DFT (PBEsol) gives Sn5Cu3O8 (P4mm) (-0.75% biaxial strain in the (001) plane) a calculated bandgap energy of 0.00 eV.
DFT (PBE) gives Rh2NiCu (Cm) a density of states N(E) averaged over approximately E_F ± 0.2 eV of 1.446 states/eV per atom and a Fermi velocity averaged over the Fermi surface of 2.060 10⁵ m/s.